Compound; Space group; Theory; Remark; Result
Fe2CoPd3; Cmmm, no. 65; DFT (r2SCAN); -; bulk modulus B 179 GPa
FrLuF4; C2/c, no. 15; DFT (r2SCAN); -; "electron DOS mass mde 0.50 m₀; NC (300 K) 8.9e+18 cm^-3; spacing of the two lowest CBs 1.59 eV; hole eff. mass 21 m₀; density of states effective mass of holes 22 m₀; VB effective density of states at room temperature 2.5e+21 cm^-3"
ScCu6Au6; Immm; DFT (r2SCAN); -; "intraband plasma frequency 5.13 eV; Fermi velocity vF (rms) 6.67 ×10⁵ m/s; electrical resistivity times electron MFP 13.3 ×10⁻¹⁶ Ω m²; minimum unscreened plasma frequency 4.51 eV; maximum plasma frequency 5.49 eV; resistivity × MFP along the best axis 11.8 ×10⁻¹⁶ Ω m²"
YNiRh2B; P4/mmm, no. 123; DFT (r2SCAN); metallic, and in good metals electrons carry most of the heat; "B/G ratio 2.26; compressional wave velocity 5.83 km s⁻¹; shear wave velocity 3.08 km s⁻¹; average elastic wave velocity vm 3.44 km s⁻¹; Debye temperature θD 426 K; lower limit of lattice thermal conductivity 1.2 W/(m K)"